Calculated properties

Within DFT-PBEsol, YCu2AlGa (space group I4mm) (at 15 GPa) is found to have a lattice parameter along the a axis of 3.964 Å, a unit-cell parameter c of 9.519 Å, a density ρ of 6.942 g/cm3, a nearest-neighbor distance averaged over all atoms of 2.459 Å, a distance from yttrium to the closest atom in its first coordination shell of 3.031 Å and a longest Y–neighbour distance in the first coordination sphere of 3.109 Å.
orthorhombic La₄Ni₄Ge₂AsP (space group Imm2) (+2.4% uniaxial strain along [010]) was studied in DFT-r2SCAN, where its lattice parameter along the a axis equals 4.083 Å, its b lattice parameter equals 17.20 Å, its unit-cell parameter c equals 7.092 Å, its density ρ equals 6.944 g/cm3, its nearest-neighbor distance averaged over all atoms equals 2.601 Å and its distance from phosphorus to the closest atom in its first coordination shell equals 2.280 Å.
Within DFT-r2SCAN, tetragonal SrMg₂SnGe (space group I4mm) is found to have a lattice parameter along the a axis of 4.635 Å, a unit-cell parameter c of 35.79 Å, a density ρ of 4.244 g/cm3 and a nearest-neighbor distance averaged over all atoms of 2.925 Å.
Within DFT-r2SCAN, tetragonal V₃Ta₅ (space group P4/mmm) is found to have a lattice parameter along the a axis of 3.187 Å, a unit-cell parameter c of 12.88 Å, a density ρ of 13.43 g/cm3, a nearest-neighbor distance averaged over all atoms of 2.731 Å, a distance from vanadium to the closest atom in its first coordination shell of 2.722 Å and a longest V–neighbour distance in the first coordination sphere of 2.751 Å.